DFT results

| Formula | Space group | Case | lab value | Theory | Remark | Result |
|---|---|---|---|---|---|---|
| titanium silicide (TiSi) | No. 65 | (100) surface, thickness t = 3.6 Å | - | r2SCAN | - | mean distance to the nearest neighbour 2.665 Å; distance between the film's outermost nuclei 2.003 Å; shortest distance between two atoms 2.665 Å |
| zinc-blende GaP | No. 216 | - | smallest direct gap 2.78 eV (298 K, at zone centre) | HSE06@PBE | - | calculated smallest direct gap 2.403 eV |
| ferroelectric LiTaO3 | R3c | - | C44 96.8 GPa (single crystal, 298 K), Poisson's ratio 0.207 (trigonal, 298 K, Hill average of single-crystal elastic constants), longitudinal speed of sound 6.19 km/s, transverse speed of sound 3.514 km/s (trigonal, 298 K, Hill average of single-crystal elastic constants), Debye temperature 452 K (single crystal, diffraction) | PET-OMat-S (machine-learned potential) | - | elastic constant C44 89.01 GPa; Poisson's ratio (Hill average) 0.221; longitudinal speed of sound in a polycrystal 5.735 km/s; transverse speed of sound in a polycrystal 3.434 km/s; elastic Debye temperature 511.4 K |
| Re3Se4Cl | P-1 | sheet, 2 layers | - | LDA | doubtful: it includes the strain energy of another functional's geometry | cleavage energy 0.25 J/m2 |
| indium gallium nitride (InGa$_{2}$N$_{3}$) | No. 156 | germanium substitutional on gallium (GeGa) (site 4 of 4), dopant: Ge, 8.33% | - | PBEsol | - | lattice constant a 3.288 Å; lattice constant c 16.31 Å; mean distance from the doped site to its 4 nearest neighbours 1.914 Å; change in volume per atom 0.205 % |
| alpha-CdSO4 (100) surface | - | film thickness 6.6 Å | - | PBE | - | surface energy 0.31 J/m2 |
| yttrium scandium indium nitride (YSc$_{4}$In$_{2}$N$_{7}$) | No. 8 | - | - | PBE0 | - | calculated band gap 2.63 eV |
| Zn$_{5}$S$_{2}$SeTe$_{2}$ | No. 44 | (010) surface, thickness t = 8.2 Å | - | PBE | - | ionization energy 5.17 eV |
| magnesium zinc oxide (Mg$_{2}$Zn$_{3}$O$_{5}$) | No. 44 | nitrogen substitutional on oxygen (NO) (site 3 of 3), dopant: N, 10% | - | r2SCAN | doubtful | net spin moment of the cell 1 μB; largest spin moment on one atom 0.585 μB |
| TaSiC$_{2}$ | No. 186 | neutral carbon-site vacancy (VC) (next to 1 Si and 3 Ta), 32-atom supercell | - | PBE | - | mean outward shift of the defect site's first shell of neighbours -0.123 Å; largest shift of a host atom 0.184 Å |
| In$_{6}$Se$_{3}$Te$_{2}$S | No. 8 | 2D slab, number of layers: 2 | - | revPBE+D3(BJ) | - | calculated band gap 1.04 eV |
| α-CsReO4 | I41/amd | (001) surface, 14.7 Å film | - | r2SCAN | - | electron affinity 3.17 eV |